Calculated properties

compound & symmetry & case & method & remark & substitution energy E$_{sub}$ [eV] \\
\hline
Ra2ScWO6 & Fm-3m & Ta substituting for W, 1 in 4 & r2SCAN+SOC & - & -3.38 \\
chalcopyrite CdGeAs2 & I-42d & In substituting for Ge, 1 in 8 & DFT-r2SCAN & - & 0.12 \\
indium digermanate (In$_{2}$Ge$_{2}$O$_{7}$) & Fd-3m & oxygen-site phosphorus (2-fold site), 1 of 28 replaced & MACE-MPA-0 (machine-learned potential) & - & 5.63 \\
Cs3RbS2 & P-4m2 & Se substituting for S, 1 in 16 & MS0 & doubtful: it includes the strain energy of another functional's geometry & -0.08 \\
hexagonal GaTe & P63/mmc & Sc substituting for Te, 1 in 16 & OFR2 & doubtful: it includes the strain energy of another functional's geometry & 1.85 \\
YB$_{2}$C & Pbam & boron-site phosphorus (next to 1 B and 2 C), 1 of 16 replaced & DFT-r2SCAN & - & 1.43 \\
niobium nickel sulfide Nb$_{3}$NiS$_{6}$ & P6$_{3}$22 & nickel-site gallium, 1 of 4 replaced & DFT-r2SCAN & - & 0.14 \\
barium gold silicide BaAu$_{3}$Si & P2$_{1}$/m & silicon-site tin, 1 of 6 replaced & MS-PBEl & doubtful: it includes the strain energy of another functional's geometry & 0.02 \\
NaBiHf2O6 & C2/m & V substituting for Hf, 1 in 6 & DFT-r2SCAN & doubtful & 2.37 \\
L10 iron platinum & P4/mmm & iron-site nickel, 1 of 16 replaced & DFT-PBEsol & - & 0.11 \\
TiPdTe4 & P-3m1 & Zr substituting for Ti, 1 in 4 & DFT-HSE06 & doubtful: it includes the strain energy of another functional's geometry & -0.71 \\
Pd$_{2}$In intermetallic & Pnma & palladium-site platinum (site 1 of 2), 1 of 16 replaced & DFT-r2SCAN & - & 0.10 \\
gamma-Ti3O5 & C2/c & F substituting for O (site 1 of 3), 1 in 20 & DFT-r2SCAN & - & 0.60 \\
WGe2 & I4/mmm & Cu substituting for Ge, 1 in 18 & DFT-PBEsol & - & 0.63 \\
tin titanium oxide Sn$_{2}$TiO$_{4}$ & P4$_{2}$/mbc & tin-site phosphorus, 1 of 8 replaced & DFT-PBEsol & - & 0.20 \\
EuPt4In & F-43m & La substituting for Eu, 1 in 4 & SevenNet-l3i5 (machine-learned potential) & - & -0.82 \\
barium niobium oxide Ba$_{2}$Nb$_{5}$O$_{9}$ & P4/mmm & niobium-site cadmium (5-fold site), 1 of 10 replaced & PET-OMat-S (machine-learned potential) & - & 2.66 \\
Sc4Sb3Se & Pmm2 & Te substituting for Se, 1 in 4 & DFT-r2SCAN & - & 0.67 \\
K$_{4}$HClBr$_{2}$ & P2/m & chlorine-site selenium, 1 of 4 replaced & DFT-PBEsol & - & 3.41 \\
α-iron disilicide & - & silicon-site vanadium, 1 of 16 replaced & r2SCAN+SOC & - & 0.95 \\
K2NiF4-type dibarium stannate & - & oxygen-site arsenic (next to 1 Sn), 1 of 20 replaced & r2SCAN+D3(BJ) & doubtful: it includes the strain energy of another functional's geometry & 6.37 \\
NbPt$_{2}$ intermetallic & Immm & platinum-site cadmium, 1 of 18 replaced & optB88-vdW & doubtful: it includes the strain energy of another functional's geometry & 1.21 \\
6R-tantalum disulphide & - & tantalum-site cadmium (site 2 of 2), 1 of 8 replaced & TM & doubtful: it includes the strain energy of another functional's geometry & 4.14 \\
Ca$_{3}$Pt$_{8}$In intermetallic & R3m & indium-site cadmium, 1 of 4 replaced & DFT-r2SCAN & - & 0.09 \\